Computed values

formula	space group	case	method	electronic density of states near the Fermi level (within about 0.2 eV) [states/eV per atom]
CoGeTi	P63mc	(10-10) facet, 13.7 Å film	PBEsol	1.062